Calculated properties

When the reaction H2* → 2 H* on Si-terminated IrSi(011) (axes b < a < c) precovered with 8.9 Cl per nm² (simulation cell of 1.57 nm² in the surface plane) is calculated with harmonic transition-state theory on RPBE//rev-vdW-DF2, the log10 of the reverse rate constant in s⁻¹ at 300 °C, per site at unit coverages is 5.0 and the log10 of the unblocked reaction probability per gas-surface encounter at 300 °C (no blocking by the layer) is -4.5. When the reaction Si3H8* → SiH3SiHSiH3* + H* on Ni/Si-terminated NiSi(111) precovered with 1.3 iPr-amd per nm² (1.54 nm² cell, iPr-amd: N,N'-diisopropylacetamidinate) is calculated with harmonic transition-state theory on rev-vdW-DF2 (remark: this method missed its lab check on clean surfaces' barriers; an adsorbed state may be short-lived; a lower path, on which other bonds change too, may exist), the log10 of the reverse rate constant in s⁻¹ at 300 °C, per site at unit coverages is -0.6. We ran harmonic transition-state theory on r²SCAN+rVV10//rev-vdW-DF2 on the bimolecular surface reaction of RhCl(CO)2 and BH2 adsorbates to Rh(CO)2 and BH2Cl adsorbates on the (111) face of rhodium (remark: the same calculation in rev-vdW-DF2 missed its lab check on barriers; a ligand is bound by another atom than usual; the slab's lower magnetic state isn't used) and found that its log10 of the reverse rate constant in s⁻¹ at 300 °C, per site at unit coverages is 7.9. We ran harmonic transition-state theory on RPBE//rev-vdW-DF2 on the decomposition SiCl3OCH(CH3)2* → CH3CH(CH3)O* + SiCl3* on Si/Ti-terminated C54-structured TiSi2(131) (axes a < b < c) (remark: the path may rise further; a lower path, on which other bonds change too, may exist; only an estimate, as no saddle converged; further bonds break past the saddle) and found that its log10 of the reverse rate constant in s⁻¹ at 300 °C, per site at unit coverages is -14.0 and its log10 of the reactive sticking coefficient at 300 °C is -17.5. We ran harmonic transition-state theory on RPBE//rev-vdW-DF2 on the AlH(CH3)2Cl + NiCl → Al(CH3)2Cl + NiHCl reaction with all species adsorbed on Al-terminated NiAl(100) (remark: further bonds break past the saddle) and found that its log10 of the reverse rate constant in s⁻¹ at 300 °C, per site at unit coverages is 5.3. We ran harmonic transition-state theory on r²SCAN+rVV10//rev-vdW-DF2 on the transfer of one nitrogen atom from N2O* to the surface, leaving NO*, on Ir(111) initially covered with 1.9 EtCp groups/nm² (simulation cell of 1.61 nm² in the surface plane) (remark: the same calculation in rev-vdW-DF2 missed its lab check on clean surfaces' barriers; the layer rearranges into a lower form than its reference) and found that its log10 of the reverse rate constant in s⁻¹ at 300 °C, per site at unit coverages is -2.0. We ran harmonic transition-state theory on RPBE//rev-vdW-DF2 on the reaction Ru(acac)2(CO)2* → Ru(acac)(CO)2* + acac* on Ru(0001) (acac: acetylacetonate) (remark: a ligand is bound by another atom than usual; DFT didn't follow the whole path) and found that its log10 of the reverse rate constant in s⁻¹ at 300 °C, per site at unit coverages is -0.3. When the elementary step SiHCH2CHCH2* → CH2CHCH2* + SiH* on CoSi2(110) with mixed Co/Si termination is calculated with harmonic transition-state theory on r²SCAN+rVV10//rev-vdW-DF2 (remark: the same calculation in rev-vdW-DF2 missed its lab check on barriers), the log10 of the reverse rate constant in s⁻¹ at 300 °C, per site at unit coverages is 1.4. We ran harmonic transition-state theory on r²SCAN+rVV10//rev-vdW-DF2 on the H-transfer step from adsorbed BHBr2 to the Mo(111) surface, BHBr2* → BBr2* + H* (remark: the same calculation in rev-vdW-DF2 missed its lab check on barriers; only an estimate, as no saddle converged; further bonds break past the saddle) and found that its log10 of the reverse rate constant in s⁻¹ at 300 °C, per site at unit coverages is 10.2. When the splitting of surface-bound N(CH3)2 into adsorbed CH3NCH2 and one hydrogen adatom on the silicon-terminated (10-12) face of NbSi2 precovered with 5.9 nitrogen atoms per square nanometer (simulation cell of 1.53 nm² in the surface plane) is calculated with harmonic transition-state theory on optB88-vdW//rev-vdW-DF2 (remark: the same calculation in rev-vdW-DF2 missed its lab check on clean surfaces' barriers; the surface itself rearranges; the layer rearranges into a lower form than its reference; the layer has a lower arrangement that the search missed; the barrier may be too low, as DFT didn't follow the whole path), the log10 of the reverse rate constant in s⁻¹ at 300 °C, per site at unit coverages is 3.5. When the reaction SiH3Cl* → SiH3* + Cl* on Co/Si-terminated CoSi(100) precovered with 1.3 iPr-amd per nm² (1.56 nm² cell, iPr-amd: N,N'-diisopropylacetamidinate) is calculated with harmonic transition-state theory on optB88-vdW//rev-vdW-DF2 (remark: the same calculation in rev-vdW-DF2 missed its lab check on clean surfaces' barriers; the barrier may be too high, as the path starts above the reactants' lowest state), the log10 of the reverse rate constant in s⁻¹ at 300 °C, per site at unit coverages is 5.7 and the log10 of the unblocked reaction probability per gas-surface encounter at 300 °C (no blocking by the layer) is 0.0. We ran harmonic transition-state theory on r²SCAN+rVV10//rev-vdW-DF2 on the splitting of surface-bound SiHCl3 into adsorbed SiCl3 and one hydrogen adatom on the silicon-terminated (110) face of Mo3Si precovered with 11.8 nitrogen atoms per square nanometer (simulation cell of 1.35 nm² in the surface plane) (remark: the same calculation in rev-vdW-DF2 missed its lab check on clean surfaces' barriers; the surface itself rearranges; the layer rearranges into a lower form than its reference; the layer rearranges into a higher form than its reference, and a lower one may exist; the layer has a lower arrangement that the search missed; counts from the reactant's rearranged layer; may include a further rebuilding of the surface) and found that its log10 of the reverse rate constant in s⁻¹ at 300 °C, per site at unit coverages is -4.7. When the fragmentation of surface-bound AlCp(CH3CH(CH2)CH3)2 into Al(CH3CH(CH2)CH3)2 and cyclopentadienyl adsorbates on the aluminum/ruthenium-terminated (110) facet of RuAl is calculated with harmonic transition-state theory on optB88-vdW//rev-vdW-DF2 (remark: the same calculation in rev-vdW-DF2 missed its lab check on barriers), the log10 of the reverse rate constant in s⁻¹ at 300 °C, per site at unit coverages is 8.3 and the log10 of the reactive sticking coefficient at 300 °C is 0.0.